| compound | system | theory | remark | log10 of the uptake rate on bare Si over that on dried SiO2 (400 °C) |
|---|---|---|---|---|
| bare Si(100), with buckled dimers (p(2×2)) versus dried amorphous SiO2, with strained, exposed Si and 1.4 free OH per nm² | initial uptake of BCl3 with no inhibitor, 10 Pa precursor partial pressure | transition-state theory on HSE06-D3(BJ)//r2SCAN+rVV10 (no better than guessing on published processes) | r2SCAN+rVV10 missed its lab check on sticking probabilities; first steps on ideal surfaces, not a film's selectivity; one patch of a glass that a learned potential made; the slab has a lower form; this approach missed its lab check on selectivity; uptake on bare Si may be too high | 2.5 |